First-principles data

m-zirconium oxide, N atom occupying an O lattice site complexed with a Hf atom occupying a Zr lattice site, O site (4 × Zr, 2.15–2.27 Å), q = -1 by DFT-r2SCAN => Bader charge of Zr (one atom 4.7 Å from the defect's centre) 2.65 e
amorphous In-Ga-Zn oxide (In:Ga:Zn = 1:2:1), O atom (bonded to 2 In and 1 Ga; 3.37 Å from the defect) at an O vacancy with one H 3.9 Å away (charge -1; as H on metal; the missing O was bonded to 2 Ga and 1 Zn; the metals nearest to the vacant site are Ga at 1.3 Å, Ga at 2.1 Å, In at 2.1 Å, Ga at 3.3 Å and Ga at 3.4 Å) by DFT-r2SCAN (remark: such values missed their lab check; a learned potential made the glass; metals trap two of the electrons, and in HSE06 such forms are almost never as stable as charge +1) => quadrupole coupling C_Q of ¹⁷O 5.02 MHz, field-gradient asymmetry η 0.30
clean InAs(111)B-2×2, reaction AsH3(g) → AsH2* + H* (dissociative adsorption) at two atoms of one trimer (bare As and bare As), 1.92 nm² cell by HSE06-D3(BJ)//r2SCAN+rVV10 (remark: r2SCAN+rVV10 missed its lab check on barriers) => activation barrier (from the adsorbed state) 2.01 eV, transition-state energy (relative to the separated reactants) 1.57 eV, overall barrier (largest rise from any state to a later one) 2.01 eV
the reaction Co(tmeda)Cl2(g) + 2/7 (CH3)2NNH2(g) → Co(s) + 6/7 tmeda(g) + 1/7 CH3N(CH3)CHCHN(CH3)CH3(g) + 4/7 HCN(g) + 2 HCl(g), tmeda: tetramethylethylenediamine by optB88-vdW//rev-vdW-DF2 (remark: this method missed its lab check, putting depositions too far uphill) => electronic reaction energy 1.84 eV, reaction free energy with each gas at 1 bar (200 °C) -0.04 eV, reaction free energy with each gas at 1 bar (300 °C) -0.36 eV, reaction free energy with each gas at 1 bar (400 °C) -0.68 eV
Hf (hafnium metal) (P6_3/mmc), B_i diffusion, direction of maximum diffusivity, which lies in the (001) plane by r2SCAN+rVV10 + harmonic transition-state theory on rescaled r2SCAN geometries and vibrations (remark: the same calculation in r2SCAN missed its lab check on diffusivities) => log10 of the diffusivity in m²/s (100 °C) -34.5, log10 of the diffusivity in m²/s (400 °C) -21.6, log10 of the diffusivity in m²/s (800 °C) -15.6, activation energy of diffusion (Arrhenius slope at 400 °C) 2.14 eV, log10 of the diffusion prefactor D0 in m²/s (400 °C) -5.6
aqueous cleavage of the Si-O bond of Si(OH)3-OAs(OH)2 (a cluster model of arsenic-doped oxide) by water (helped by NH3), explicit solvation by 3 further H2O, 1 mol dm⁻³ etchant, by an associative mechanism by B3LYP-D4/C-PCM (remark: this method missed its lab check) => Gibbs energy rise at 25 °C (between the two points that set ωB97M-V's barrier) 56.1 kJ/mol
Al (Fm-3m), randomly placed Mo atoms on Al sites, 12.0 per 100 lattice sites by r2SCAN on PBEsol geometries => density of states at the Fermi level 0.42 states/(eV atom)
gaseous ClF5, name: chlorine pentafluoride by G0W0@ωB97X-D3(BJ)//ωB97X-D3(BJ) (remark: not checked against measurements) => binding energy of occupied level 7 (counted from the highest, with levels of like energy grouped) 21.9 eV, binding energy of occupied level 8 (counted from the highest, with levels of like energy grouped) 22.1 eV, binding energy of occupied level 9 (counted from the highest, with levels of like energy grouped) 29.1 eV, binding energy of occupied level 10 (counted from the highest, with levels of like energy grouped) 37.5 eV, binding energy of occupied level 11 (counted from the highest, with levels of like energy grouped) 38.6 eV
Ta_Ti-doped TiO2 anatase (I41/amd) at 1.56% Ti-site occupancy (4.6×10^20 cm^-3), neutral dopants in a periodic supercell, undoped r2SCAN lattice parameters, without SOC by TASK on r2SCAN geometries (remark: not checked against measurements) => number of free electrons per dopant 1
θ-Al2O3 (C2/m), N on O's site next to Si on Al's site, in its lowest form at each charge by DD-r2SCAN (remark: the supercell may bias an open shell's anisotropy; not checked against measurements) => slope of the formation energy with tensile biaxial strain in the (001) plane (charge +1, Fermi level at the valence band top) -64 meV/%, slope of the formation energy with tensile strain under uniaxial stress along [100] (charge +1, Fermi level at the valence band top) -31 meV/%
NiSi (MnP prototype), (101) twin boundary, N interstitial, 1 solute atom per 1.01 nm² by DFT-r2SCAN (remark: not checked against measurements; the fracture surfaces are metastable) => Rice-Wang change in the work of separation per solute atom (negative if embrittling) (solute at its most stable site on either fracture surface) -0.87 eV, change in the work of separation per area (solute at its most stable site on either fracture surface) -0.14 J/m²
amorphous Ga-Zn oxide (Ga:Zn = 1:5), O atom (bonded to 2 Ga and 1 Zn at 1.86 to 2.06 Å), defect-free, quenched sample 4 by HSE06 on r2SCAN geometries (remark: such values missed their lab check; a learned potential made the glass) => quadrupole coupling C_Q of ¹⁷O 4.65 MHz
HfSiO4 (hafnium orthosilicate) (I4_1/amd), Si-on-Hf antisite complexed with a P atom occupying a Si lattice site, energetically preferred configuration in each charge state by DFT-HSE06 (remark: not checked against measurements) => change in formation energy at a hydrostatic volume change of -1.5% (charge -1, Fermi level at the valence band top) 152 meV, change in formation energy at a hydrostatic volume change of +1.5% (charge -1, Fermi level at the valence band top) -172 meV, change in formation energy at -2% biaxial strain in the (001) plane (charge -1, Fermi level at the valence band top) 267 meV, change in formation energy at +2% biaxial strain in the (001) plane (charge -1, Fermi level at the valence band top) -390 meV, change in formation energy at -1% strain under uniaxial stress along [100] in the most favourable orientation (charge -1, Fermi level at the valence band top) 65 meV, change in formation energy at +1% strain under uniaxial stress along [100] in the most favourable orientation (charge -1, Fermi level at the valence band top) -90 meV
the aqueous cleavage of the Hf-O bond of HfF3-OSi(OH)3 (a cluster model of a silicate of Hf) by H3PO4, 3 further explicit waters, etchant at 1 mol/L, a path on which the metal first binds the new group by PBE0-D3(BJ)/SMD//B3LYP-D4 (remark: this method missed its lab check; includes the metal's uptake of water; the metal may hold too few waters; forms with a further bridge, which can be much lower, were left out) => Gibbs energy of the fourth transition state relative to the separated reactants (Hf-O breaks, 25 °C) -46.7 kJ/mol
the reaction Ti(CH3)2(Cp)* → Ti(CH3)2* + (Cp)* on N/Ti-terminated TiN(100) by RPBE//rev-vdW-DF2 (remark: this method puts whole depositions too far uphill) => reaction energy (each species adsorbed separately) 1.31 eV
gas-phase reaction Zn(acac)2(NH3) → Zn(acac)2 + NH3, acac: acetylacetonato by ωB97M-V//PBE0-D3(BJ) (remark: not checked against measurements) => Gibbs energy of reaction at 298 K and 1 bar 0.0 kJ/mol, Gibbs energy of reaction at 500 K and 1 bar -25 kJ/mol